Simulation summary

Task: estimate the r²SCAN+rVV10 result for one HCl molecule in SiO2 (amorphous, low density) (remark: not checked against measurements; the glass is a bond-switching model; in some cells the top is approximate, as no saddle converged).
Answer: barrier to permeation (highest point of the easiest path through the glass, relative to the free gas, median over 5 cells) -0.09 eV, barrier to permeation with zero-point energy (highest point of the easiest path through the glass, relative to the free gas, median over 5 cells) -0.03 eV, barrier to diffusion (highest point of the easiest path through the glass, relative to the lowest site, median over 5 cells) 0.33 eV and barrier to diffusion with zero-point energy (highest point of the easiest path through the glass, relative to the lowest site, median over 5 cells) 0.35 eV